BaNi2Ga5 (space group Immm, orthorhombic) by r2SCAN => C44 40.6 GPa, C55 44.4 GPa, C66 65.3 GPa
HgCd3Se4 (space group Pmn21, orthorhombic) by r2SCAN+rVV10 => C11 72.3 GPa, C12 47.3 GPa, C13 39.9 GPa, C22 72.4 GPa, C23 40.0 GPa, C33 83.5 GPa
MgSn(CO3)2 (space group R-3, rhombohedral) by r2SCAN => C11 192 GPa, C12 70.7 GPa, C13 66.2 GPa, C33 94.8 GPa, C44 31.5 GPa, C14 15.5 GPa
GeSbF5 (space group P1, triclinic) by r2SCAN+rVV10 => C24 -2.8 GPa, C25 3.1 GPa, C26 2.8 GPa, C34 0.7 GPa, C35 1.9 GPa, C36 0.7 GPa
MgCu4Ge (space group F-43m, cubic) by r2SCAN => C11 175 GPa, C12 88.4 GPa, C44 63.5 GPa
Mg2Ir2Ga (space group Immm, orthorhombic) by r2SCAN => C11 226 GPa, C12 152 GPa, C13 71.3 GPa, C22 297 GPa, C23 76.1 GPa, C33 138 GPa
In(NH3)(NH2)F2 (space group P21/c) by r2SCAN+rVV10 => C44 17.1 GPa, C55 26.7 GPa, C66 15.1 GPa, C15 3.2 GPa, C25 10.5 GPa, C35 4.4 GPa
Zn2P2Se6 (zinc phosphorus triselenide) (space group C2/m, monoclinic) by r2SCAN+rVV10 => C46 -3.2 GPa
Ca2AuIn3 (space group Pmm2, orthorhombic) by r2SCAN => C44 37.4 GPa, C55 24.0 GPa, C66 27.2 GPa
Zr2CrPd (space group P4/mmm) by r2SCAN => C11 186 GPa, C12 77.1 GPa, C13 94.6 GPa, C33 139 GPa, C44 54.9 GPa, C66 47.1 GPa
La3Pd2CuAl3 (space group P-62m, hexagonal) by r2SCAN => C11 103 GPa, C12 52.9 GPa, C13 65.9 GPa, C33 151 GPa, C44 49.4 GPa
HfMn5Al7 (space group Imm2, orthorhombic) by r2SCAN => C11 203 GPa, C12 51.7 GPa, C13 26.5 GPa, C22 252 GPa, C23 25.3 GPa, C33 259 GPa